We ran HSE06 on a vacant O site near the interface of orthorhombic-phase HfO₂(100) on amorphous SiO₂ (distance to interface 1 = 4.4 Å, in a-SiO₂, Si coordination number 2) (remark: one site in one model; a metastable level; not converged with the cell's size; this method missed its lab check; includes rebonding) and found that its optical (+1 → +2) transition level above the o-HfO₂ VBM is 1.40 eV, its reorganization energy in the final charge state, q = +1 → +2 is 2.86 eV and its mass-weighted distortion ΔQ (+2/+1) is 10.8 amu^½ Å.